DFT results

[GFN1-xTB (tight binding)] MoS₆W₂ in P3m1, +1.5% (0001) biaxial strain (remark: doubtful: it relaxed to a cell whose proportions differ from the given one's by over 8%): E(ε) − E(0) = 5.260 meV per atom, mean in-plane stress (negative in compression) = 3.222 GPa
[GFN1-xTB (tight binding)] AgI in F4̄3m, -1.5% (001) biaxial strain: E(ε) − E(0) = 1.530 meV per atom, mean in-plane stress (negative in compression) = -0.457 GPa
[GFN1-xTB (tight binding)] MoSSe, isolated sheet, biaxially strained in plane by +3%: E(ε) − E(0) = 17.12 meV per atom, avg. in-plane σ2D (tension > 0) = 2.729 N/m
[SevenNet-l3i5 (machine-learned potential)] BaFe₂O₈P₂ in P1̄, under uniaxial strain of +2.4% in the [010] direction (remark: doubtful): E(ε) − E(0) = 2.333 meV per atom, σ (uniaxial, tension positive) = 2.490 GPa
[MACE-MPA-0 (machine-learned potential)] BrCuIn₂Se₃ in P1, under uniaxial strain of -1% in the [100] direction: E(ε) − E(0) = 0.151 meV per atom, σ (uniaxial, tension positive) = -0.168 GPa
[DFT-PBE] BaS in P6₃/mmc, under uniaxial strain of +0.8% in the [11̄00] direction: E(ε) − E(0) = 0.320 meV per atom, σ (uniaxial, tension positive) = 0.384 GPa
[DFT-PBEsol] CIn₂S in P3m1, +1% (0001) biaxial strain: E(ε) − E(0) = 2.128 meV per atom, mean in-plane stress (negative in compression) = 1.727 GPa
[optB86b-vdW] MoS₂Se₂W in P3m1, -0.75% (0001) biaxial strain (remark: doubtful: it includes the strain energy of another functional's geometry): E(ε) − E(0) = 4.979 meV per atom
[PET-MAD-S 1.6 (machine-learned potential)] kesterite-type Cu₂S₄SnZn, +2.25% shear, axes [100] and [001]: E(ε) − E(0) = 1.323 meV per atom, τ = 0.953 GPa
[DFT-PBE] HfO₄Sn in Cmmm, +1% (001) biaxial strain: E(ε) − E(0) = 2.255 meV per atom, mean in-plane stress (negative in compression) = 3.112 GPa
[MACE-MPA-0 (machine-learned potential)] In₄PSb₃ in Pmm2, under uniaxial strain of +2.4% in the [001] direction: E(ε) − E(0) = 1.757 meV per atom, σ (uniaxial, tension positive) = 0.721 GPa
[SevenNet-0 (machine-learned potential)] BNa₃S₃ in C2/c, +1.5% shear, axes [001] and [010]: E(ε) − E(0) = 0.108 meV per atom, τ = 0.108 GPa
[PET-OMat-S (machine-learned potential)] FeGe₂Pt in P2₁, -1.2% (001) biaxial strain: E(ε) − E(0) = 1.223 meV per atom, mean in-plane stress (negative in compression) = -1.204 GPa
[bond-order (force field)] Cd₄SeTe₃ in R3m, (101̄0) plane strained biaxially by +3%, remaining dimensions unchanged: E(ε) − E(0) = 15.75 meV per atom, mean in-plane stress (negative in compression) = 2.451 GPa
[SevenNet-l3i5 (machine-learned potential)] gamma′-Co₄N, under uniaxial strain of +1.6% in the [111] direction: E(ε) − E(0) = 1.027 meV per atom, σ (uniaxial, tension positive) = 1.991 GPa
[PET-OMAD-S (machine-learned potential)] Hg₆SeTe₆Zn in R3m, under uniaxial strain of -1% in the [0001] direction: E(ε) − E(0) = 0.506 meV per atom, σ (uniaxial, tension positive) = -0.514 GPa
[GFN1-xTB (tight binding)] C₅Ti₄W in R3̄m, (0001) plane strained biaxially by +1.6%, remaining dimensions unchanged: E(ε) − E(0) = 9.303 meV per atom, mean in-plane stress (negative in compression) = 9.331 GPa
[DFT-PBEsol] Sb₂SnTe₄, isolated sheet, +6% in-plane uniaxial strain perpendicular to the shortest lattice vector: E(ε) − E(0) = 18.95 meV per atom, 2D uniaxial stress σ (positive in tension) = 4.389 N/m
[DFT-r2SCAN] NaCl-type SeSn, -0.8% (001) biaxial strain: E(ε) − E(0) = 1.693 meV per atom, mean in-plane stress (negative in compression) = -1.230 GPa
[GFN1-xTB (tight binding)] MoRu₁₁ in R32, +1% uniaxial deformation along [11̄00], cell otherwise fixed: E(ε) − E(0) = 1.714 meV per atom, σ (uniaxial, tension positive) = 3.405 GPa
[PET-OMAD-S (machine-learned potential)] BaSrHfSnO6 in Pmmm, +1.6% uniaxial strain along [010]: E(ε) − E(0) = 2.509 meV per atom, σ (uniaxial, tension positive) = 3.617 GPa
[PW91] NbO₆Pb₂Ti in P4/mmm, under uniaxial strain of -3% in the [110] direction (remark: doubtful): E(ε) − E(0) = 6.318 meV per atom
[PBE+D3] NaPZn in P4/nmm, under uniaxial strain of +1.5% in the [001] direction: E(ε) − E(0) = 0.747 meV per atom, σ (uniaxial, tension positive) = 1.065 GPa
[SevenNet-l3i5 (machine-learned potential)] MoSi₄Zr in P2, under uniaxial strain of -1.6% in the [001] direction: E(ε) − E(0) = 1.840 meV per atom, σ (uniaxial, tension positive) = -2.525 GPa
[PET-OMat-S (machine-learned potential)] As₂In₃Sb in P3m1, +2.4% shear, axes [11̄00] and [0001]: E(ε) − E(0) = 1.077 meV per atom, τ = 0.444 GPa
[non-SCC DFTB (tight binding)] w-BN in P6₃mc, under uniaxial strain of +2% in the [0001] direction: E(ε) − E(0) = 5.039 meV per atom, σ (uniaxial, tension positive) = 12.09 GPa
[GFN1-xTB (tight binding)] As₂In₇N₂P₃ in Cm, -1% (010) biaxial strain: E(ε) − E(0) = 1.337 meV per atom, mean in-plane stress (negative in compression) = -0.918 GPa
[PET-MAD-S 1.6 (machine-learned potential)] Cd₄SSe₂Te in Cm, under uniaxial strain of -3% in the [010] direction: E(ε) − E(0) = 3.649 meV per atom, σ (uniaxial, tension positive) = -1.324 GPa
[DFT-PBE] wurtzite InN in P63mc, +1.5% biaxial strain in the (0001) plane: E(ε) − E(0) = 4.895 meV per atom, mean in-plane stress (negative in compression) = 3.354 GPa
[PET-OMat-S (machine-learned potential)] Bi₂FeO₆Sc in R3, -1% (0001) biaxial strain: E(ε) − E(0) = 2.300 meV per atom, mean in-plane stress (negative in compression) = -2.805 GPa
[DFT-PBE] orthorhombic Br₃CsPb, +1.2% (001) biaxial strain: E(ε) − E(0) = 0.763 meV per atom, mean in-plane stress (negative in compression) = 0.247 GPa
[DFT-PBEsol] In2O3 in C2/m, +1% uniaxial strain along [001]: E(ε) − E(0) = 0.435 meV per atom, σ (uniaxial, tension positive) = 1.168 GPa